KNa2Sb (Fm-3m); r2SCAN+rVV10; ρ: 3.05 g/cm³; energy above the convex hull of competing phases: -18 meV/atom; cohesion energy: 2.08 eV per atom
NiAlSi (F-43m); DFT-r2SCAN; ρ: 4.59 g/cm³; energy above the convex hull of competing phases: -9 meV/atom; cohesion energy: 4.83 eV per atom; total density of states (TDOS) at EF: 0.33 per eV per atom
GeNF (P-3m1); vdW-DF-cx; average volume per atom: 13.3 A^3/atom
NbSiP (C2/m), (10-1) surface; BEEF-vdW, on RPBE's structures; energy of adsorption Ead of hydrogen at the BEEF-vdW level: -0.28 eV
L12 Pt3Ga (Pm-3m); DFT-r2SCAN; magnetization M: 0.00 μ_B/atom
PdZrTe (P4/nmm); DFT-r2SCAN; ΔEf: -0.79 eV per atom
Zr2CoRu (Fm-3m), (110) surface; DFT-r2SCAN; work function: 4.04 eV
Ni3Ti-type HfPt3; DFT-r2SCAN; ρ: 19.77 g/cm³; energy above the convex hull of competing phases: -149 meV/atom; cohesion energy: 7.01 eV per atom; total density of states (TDOS) at EF: 0.09 per eV per atom